Calculations on a (010) slab of C₄H₆MnO₆ [P2₁2₁2₁, No. 19] (outermost layer H, subsurface HO, O, H (out of C₂H), a half-occupied layer of H, 2 C (out of C₂H) and O, from the bulk band edges) with HSE06 yield an IP of 7.2 eV.
With r²SCAN, we obtain for neutral V_{O} in orthorhombic Mo₂ZrO₈ (2a site (0, 0.72, 0.79), O-rich conditions) a defect formation energy (no ionic relaxation) of 5.09 eV and a total moment difference (final − initial) of 2 μ_B.
Calculations on NbTlOI₄ [C2, No. 5] with r2SCAN+rVV10 yield an electron affinity of the monolayer of 5.37 eV, a vertical distance between the top and bottom atoms of a layer of 3.94 angstrom, a layer strain upon isolation from the bulk of 0.0 %, an interlayer d-spacing of the bulk of 6.89 angstrom and a distance of closest approach between atoms of different layers of 4.05 angstrom.
With r2SCAN+rVV10, we obtain for SbTeSe [C2/m, No. 12] a single-layer ionization energy (IE) of 4.62 eV, an electron affinity of the monolayer of 3.55 eV, a vertical distance between the top and bottom atoms of a layer of 2.56 angstrom, an interlayer d-spacing of the bulk of 5.83 angstrom and a distance of closest approach between atoms of different layers of 3.37 angstrom.
With r2SCAN with HSE06 band edges, we obtain for Mo vacancy in In6MoO12 [R-3] an E(4+/3+) - E_VBM of 1.45 eV, an E_CBM - E(4+/3+) of 2.21 eV, an E(-/2-) - E_VBM of 2.11 eV, an E_CBM - E(-/2-) of 1.56 eV, an E(2-/6-) - E_VBM of 2.23 eV and an E_CBM - E(2-/6-) of 1.44 eV.
Calculations on the (11-20) surface of Ca3CoIrO6 [R-3c] (ending in 2 Ca over 2 O) with r²SCAN yield a position of filled surface states above the valence band edge of 0.11 eV and an isotropic surface stress f (tensile positive) of 0.9 N/m.
Calculations on a random alloy of Fe0.746Pt0.254 [Fm-3m] with r²SCAN (remark: The cell didn't keep the structure that is given, since it was strained by 25%, so its values are those of a distorted form) yield an alloy formation energy relative to the end members of -233.4 meV per atom, an interaction parameter Ω of -1.232 eV per shared site, a net spin magnetic moment per atom of 2.27 μB/atom, a mass per unit volume of 11.67 g/cc and a relative volume of mixing ΔV_mix/V_Vegard of 7.9 %.
With r2SCAN with HSE06 band edges, we obtain for N_{O} in NbScO₄ [Pnc2, No. 30] (Wyckoff position 4c at (0.34, 0.74, 0.57), growth conditions giving the defect its lowest formation energy) (remark: further charges may be stable) a defect formation energy of the +3 charge state for E_F at the valence band edge of -2.89 eV, a defect formation energy of the +2 charge state for E_F at the valence band edge of -0.80 eV, a defect formation energy of the +1 charge state for E_F at the valence band edge of 1.31 eV, a defect formation energy of the 0 charge state for E_F at the valence band edge of 2.81 eV and a defect formation energy of the -1 charge state for E_F at the valence band edge of 4.50 eV.
Calculations on V_{S} in chalcopyrite AlAgS₂ [I4̄2d, No. 122] with r2SCAN with HSE06 band edges yield an emission FWHM at room temperature for hole capture in charge state -1 of 0.36 eV.
With r2SCAN with HSE06 band edges, we obtain for As_{Si} in β-Si₃N₄ [P6₃/m, No. 176] (Δμ at the growth limit of lowest defect ΔH_f) (remark: further charges may be stable) a defect formation energy of the +1 charge state for E_F at the valence band edge of 1.22 eV, a defect formation energy of the 0 charge state for E_F at the valence band edge of 4.78 eV, a defect formation energy of the -1 charge state for E_F at the valence band edge of 7.42 eV, a defect formation energy of the -2 charge state for E_F at the valence band edge of 12.43 eV and a defect formation energy of the -3 charge state for E_F at the valence band edge of 17.32 eV.
Calculations on ZrTe₂ [P6₃mc, No. 186] with r2SCAN+rVV10 yield a shortest Zr–Te distance of 2.90 angstrom.
With HSE06, we obtain for Ru diffusing interstitially in GaP (2+ charge state) (remark: At the highest saddle the closed shell isn't the lowest electronic state; If the spin changes on the way, to 2 unpaired electrons, the barrier in r2SCAN in the smaller cell could be as low as 1.57 eV) an energy barrier for three-dimensional migration of 1.91 eV.